DFT results

Calculations on the reaction [C7H17NO2Si]H* + MoCl5 → [C7H17NO2Si]MoCl4* + HCl at a full inhibitor layer of (3-aminopropyl)triethoxysilane (bound by APTES + H* → SiC7H18NO2* + C2H6O; 1.4 per nm²), less one molecule per cell, on non-crystalline SiO2 with 4.1 surface OH groups per square nanometer (1.45 nm² supercell, gas pressure 10 Pa) with transition-state theory on optB88-vdW//r²SCAN+rVV10 (remark: not checked against measurements; an unconfirmed saddle; one patch of a glass that a learned potential made; the slab has a lower form; with estimated vibrations) yield a log10(k/s⁻¹) from the adsorbed state at 400 °C of 2.0.
With transition-state theory on HSE06-D3(BJ)//r²SCAN+rVV10, we obtain for the reaction RuCpEt(CO)2 → Ru(C5H5)Et(CO)* + CO (RuCpEt(CO)2 = dicarbonyl(cyclopentadienyl)(ethyl)ruthenium) on NH2/NH-terminated amorphous Si3N4 (4.3 NH2/nm², 4.3 NH/nm²) (1.16 nm² supercell, gas pressure 10 Pa) (remark: r2SCAN+rVV10 missed its lab check on sticking probabilities; an approximate top, which may be no true saddle; its edge-sharing tetrahedra may be unusually reactive; one patch of a glass that a learned potential made; the slab has a lower form; with estimated vibrations) a log10(k/s⁻¹) from the adsorbed state at 250 °C of -7.9.
With transition-state theory on ωB97M-V//r²SCAN+rVV10, we obtain for the reaction O-[C4H12NSi]* + HfCl4 → O-HfCl3* + [C4H12NSi]Cl* at a full inhibitor layer of (dimethylamino)trimethylsilane (bound by SiMe3(NMe2) → SiC4H12N* + CH3*; 0.9 per nm²) on adsorbate-free amorphous Al2O3 (1.11 nm² supercell, gas pressure 10 Pa) (remark: not checked against measurements; from a constrained structure, not a true saddle; one patch of a glass that a learned potential made; with estimated vibrations) a log10(k/s⁻¹) from the adsorbed state at 250 °C of -11.2.
With transition-state theory on rev-vdW-DF2//r²SCAN+rVV10, we obtain for the reaction Mo(NtBu)2(NMe2)2 → Mo(NtBu)(NMe2)2* + NtBu* (Mo(NtBu)2(NMe2)2 = bis(tert-butylimido)bis(dimethylamido)molybdenum) on bare Ru(0001) (1.57 nm² cell, gas at 10 Pa) (remark: this method missed its lab check on sticking probabilities; other bonds change too; with estimated vibrations) a log10(k/s⁻¹) from the adsorbed state at 250 °C of 10.7.
With transition-state theory on HSE06-D3(BJ)//r²SCAN+rVV10, we obtain for the reaction O-H* + HfCl4 → O-HfCl3* + HCl at a full inhibitor layer of benzenethiol (bound by PhSH + OH* → C6H5S* + H2O; 4.2 per nm²) on amorphous HfO2 with 6.7 OH per nm² (1.19 nm² cell, gas at 10 Pa) (remark: not checked against measurements; from a constrained structure, not a true saddle; one patch of a glass that a learned potential made; other bonds change too; with estimated vibrations) a log10(k/s⁻¹) from the adsorbed state at 250 °C of -4.8.
With transition-state theory on rev-vdW-DF2//r²SCAN+rVV10, we obtain for the reaction Mo(PhEt)2 → Mo(PhEt)* + PhEt* (Mo(PhEt)2 = bis(ethylbenzene)molybdenum) at a full inhibitor layer of butanethiol (bound by BuSH → C4H9S* + ½ H2; 5.6 per nm²) on bare TiN(100) (1.78 nm² cell, gas at 10 Pa) (remark: not checked against measurements; a structure isn't fully relaxed; from a constrained structure, not a true saddle; its electronic state is in doubt; the inhibitors move aside, over an unknown barrier; the reference layer relaxed to a lower form; with estimated vibrations) a log10(k/s⁻¹) from the adsorbed state at 250 °C of -83.5.
Calculations on the reaction Hf(NMe2)4 → Hf(NMe2)3* + NMe2* (Hf(NMe2)4 = tetrakis(dimethylamido)hafnium) at a full inhibitor layer of 1-hexyne (bound by BuCCH → C6H9* + ½ H2; 5.4 per nm²) on W(110) (clean surface) (1.48 nm² supercell, gas pressure 10 Pa) with transition-state theory on optB88-vdW//r²SCAN+rVV10 (remark: not checked against measurements; from a constrained structure, not a true saddle; with estimated vibrations) yield a log10(k/s⁻¹) from the adsorbed state at 250 °C of -49.3.
Calculations on the reaction [C5H14NSi]* + Hf(NMe2)4 → NMe2* + [C5H14NSi]Hf(NMe2)3* (Hf(NMe2)4 = tetrakis(dimethylamido)hafnium) at a full inhibitor layer of (dimethylamino)trimethylsilane (bound by SiMe3(NMe2) → SiC5H14N* + ½ H2; 2.0 per nm²), less one molecule per cell, on Co(0001) (clean surface) (1.47 nm² supercell, gas pressure 10 Pa) with transition-state theory on rev-vdW-DF2//r²SCAN+rVV10 (remark: not checked against measurements; a structure isn't fully relaxed; from a constrained structure, not a true saddle; with estimated vibrations) yield a log10(k/s⁻¹) from the adsorbed state at 250 °C of -10.3.
Calculations on the reaction Ru(CO)3(tmm·H)* + H2 → RuH(CO)3* + tmm·H2 on a-Ta2O5 (4.7 OH/nm²) after the reaction O-H* + Ru(tmm)(CO)3 → O-Ru(CO)3(tmm·H)* (1.27 nm² supercell, gas pressure 10 Pa) with transition-state theory on ωB97M-V//r²SCAN+rVV10 (remark: not checked against measurements; one patch of a glass that a learned potential made; the slab has a lower form; with estimated vibrations) yield a log10(k/s⁻¹) from the adsorbed state at 250 °C of -5.6.